DFT results

| Compound | Space group | Case | Functional | Calculated band gap [eV] |
|---|---|---|---|---|
| Hf4BiAsP2 | P-6m2, #187 | (11-20) surface plane, slab thickness = 5.6 Å | HSE06 | 0.00 |
| SrAu5Zn | I-4m2 | (100) surface, 3.6 Å film | HSE06 | 0.00 |
| TaRu2In | P4/mmm, #123 | (110) surface plane, slab thickness = 6.7 Å | r2SCAN | 0.00 |
| ZrW4Mo5 | P4/mmm, #123 | (110) surface plane, slab thickness = 8.9 Å | PBEsol | 0.00 |